formula  case  method  remark  result
amorphous In-Ga-O with In:Ga = 2:1  In atom (bonded to 6 O; 3.35 Å from the defect) at interstitial H (charge -1; as H on metal; nearest metals In at 1.9 Å, In at 2.0 Å, In at 2.3 Å, Ga at 3.2 Å and In at 3.3 Å)  LAK on r2SCAN geometries  such values missed their lab check, which had only other elements; a learned potential made the glass; usually not the lowest form at this charge  quadrupole coupling C_Q of ¹¹⁵In -215 MHz
amorphous In2O3  In atom (neighbours O at 2.06, 2.14, 2.16 and 2.18 Å; H at 1.88 Å; nearest metal In at 3.21 Å; 1.88 Å from the defect) at an O vacancy holding one H (charge +1; as H on metal; the missing O was bonded to 4 In; nearest metals In at 1.9 Å, In at 2.2 Å, In at 2.2 Å, In at 2.7 Å and In at 3.4 Å)  r2SCAN meta-GGA  such values missed their lab check, which had only other elements; a learned potential made the glass  quadrupole coupling C_Q of ¹¹⁵In 176 MHz; field-gradient asymmetry η 0.12